formula & space group & functional & energy of formation [eV/atom] \\
\hline
rhombohedral Au2NiSn & R3m & SevenNet-0 (machine-learned potential) & -0.01 \\